At the DFT-PBEsol level, ZrSiC2 [R3m] shows an atomic volume of 13.2 Å³ per atom.
According to DFT-r2SCAN, MgSnN2 [P3m1, trigonal] has an atomic volume of 14.0 Å³ per atom.
At the DFT (LDA) level, ordered Al0.75In0.25As [P-43m, cubic] shows an atomic volume of 23.4 Å³ per atom.
According to PET-MAD-S 1.6 (machine-learned potential), Ge2SnN4 [I-42d, tetragonal] has an atomic volume of 12.4 Å³ per atom.
According to PET-OMat-S (machine-learned potential), ordered In0.75Ga0.25Bi [I-42m, tetragonal] has an atomic volume of 30.5 Å³ per atom.
According to vdW-DF-C09, YIn2N3 [Immm] has an atomic volume of 13.4 Å³ per atom.
At the PET-MAD-S 1.6 (machine-learned potential) level, Ir3TeSe5 [Cm, monoclinic] shows an atomic volume of 20.5 Å³ per atom.
According to DFT-PBE, Zn2SO [P-4m2, tetragonal] has an atomic volume of 15.9 Å³ per atom.